Simulation summary

## amorphous InGaZnO4 quenched at 3 K/ps, In atom (neighbours O at 2.09, 2.09, 2.13, 2.14 and 2.21 Å; nearest metal Ga at 3.04 Å; 5.07 Å from the defect) at an O vacancy (charge +1; the missing O was bonded to 3 In and 1 Zn; nearest metals In at 2.1 Å, Zn at 2.2 Å, In at 2.6 Å, In at 3.1 Å and In at 3.3 Å)
r2SCAN meta-GGA results
remark: not checked against measurements; a learned potential made the glass; it may ionize in a larger cell; this method's Ga and In couplings were 30 to 70% too small in two measured radicals; the isotropic part lacks core polarization; this form is never the stable one in HSE06
a_iso(¹¹⁵In): 298 MHz
smallest-magnitude eigenvalue of the In-115 hyperfine matrix: 295 MHz
¹¹⁵In hyperfine coupling tensor principal component (intermediate in magnitude): 296 MHz
largest-magnitude eigenvalue of the In-115 hyperfine matrix: 304 MHz